[PBEsol+U] WNi₂CoO₆ (space group R3, rhombohedral), under an applied pressure of 8 GPa: net magnetic moment = 0.30 μB per atom